Computed values

Within rev-vdW-DF2, a 2D form of cobalt dioxide (parallel-stacked bilayer, O on top of Co) is found to have a density of states within about 0.2 eV of the Fermi level of 0.820 states/eV per atom, a spin polarisation near the Fermi level of -62.53 %, a largest spin moment on one atom of 0.690 μB and a binding energy of the two layers of 0.298 J/m².
Within PBE+D3(BJ), a 2D form of tantalum diselenide is found to have a lattice constant a of 3.438 Å, a mean distance to the nearest neighbour of 2.602 Å and a height between the outermost atoms of 3.364 Å.